1. Cs2P2S5O [Imm2]: HSE06 highest zone-centre vibration of the computed cell 790.7 cm⁻¹, energy of mixing from CsPS3 and CsPO3 in the Immm structure -6.135 meV/atom